When the reaction CCHC* → CHC* + C* on Ru(0001) precovered with 3.9 CN per nm² (1.02 nm² surface supercell) is calculated with rev-vdW-DF2, the r‡(C–C), breaking bond is 2.14 Å, the magnitude of the imaginary vibrational wavenumber at the saddle point, slab kept rigid is 298 cm⁻¹, the net adsorbate charge at the transition state from Bader analysis is -0.92 e and the ZPE correction to the forward barrier is -0.08 eV.